First-principles data

CsKSb in P63/mmc
functional: a fit to the RPA's screening (on r²SCAN's bands)
screening parameter μ: 1.07 Å⁻¹

Li2Cd3Te4 in P-43m
functional: a fit to the RPA's screening (on r²SCAN's bands)
screening parameter μ: 1.12 Å⁻¹

monoclinic AlGaBiYO₆ in P2₁
functional: a fit to the RPA's screening (on r²SCAN's bands)
screening parameter μ: 1.44 Å⁻¹

CuBe2GaTe4 in I-4
functional: a fit to the RPA's screening (on r²SCAN's bands)
screening parameter μ: 1.20 Å⁻¹